Al2ZnCu4Ti in P4/mmm was studied in r²SCAN, where its CIELAB lightness L* equals 79, its CIE a* equals 1, its b* coordinate in CIELAB colour space equals 3 and its CIELAB chroma equals 3.
Pt3NaO4 in Pm-3n was studied in r²SCAN, where its CIELAB lightness L* equals 66, its CIE a* equals -15, its b* coordinate in CIELAB colour space equals 12 and its CIELAB chroma equals 19.
Within r2SCAN+rVV10, BiSn2Y6Te3 in C2/m is found to have a CIELAB lightness L* of 67, a CIE a* of 0.00, a b* coordinate in CIELAB colour space of 2 and a CIELAB chroma of 2.
La3GeTe2 in Immm was studied in r2SCAN+rVV10, where its CIELAB lightness L* equals 63, its CIE a* equals -2, its b* coordinate in CIELAB colour space equals 0.00 and its CIELAB chroma equals 2.
Bi8AuIr3 in R-3 was studied in r2SCAN+rVV10, where its CIELAB lightness L* equals 82, its CIE a* equals -1, its b* coordinate in CIELAB colour space equals 2 and its CIELAB chroma equals 2.
CoZrBN in P4/nmm was studied in r²SCAN, where its CIELAB lightness L* equals 73, its CIE a* equals 2, its b* coordinate in CIELAB colour space equals -2 and its CIELAB chroma equals 3.
Within r²SCAN, InYb in Pm-3m is found to have a CIELAB lightness L* of 80, a CIE a* of -2, a b* coordinate in CIELAB colour space of -8 and a CIELAB chroma of 8.
Within r²SCAN, Rh5Sr2B4 in Fmmm is found to have a CIELAB lightness L* of 74, a CIE a* of 3, a b* coordinate in CIELAB colour space of 6 and a CIELAB chroma of 7.
Pd2LuEu in P4/mmm was studied in r²SCAN, where its CIELAB lightness L* equals 81, its CIE a* equals -5, its b* coordinate in CIELAB colour space equals 16 and its CIELAB chroma equals 16.
Within r²SCAN, NiYGe2 in Cmcm is found to have a CIELAB lightness L* of 75, a CIE a* of 1, a b* coordinate in CIELAB colour space of 0.00 and a CIELAB chroma of 1.
Within r²SCAN, Pd3RhLa2Si4 in P-4m2 is found to have a CIELAB lightness L* of 74, a CIE a* of 5, a b* coordinate in CIELAB colour space of 1 and a CIELAB chroma of 5.
Within r²SCAN, L21 Rh2MnHf is found to have a CIELAB lightness L* of 73, a CIE a* of 5, a b* coordinate in CIELAB colour space of 1 and a CIELAB chroma of 5.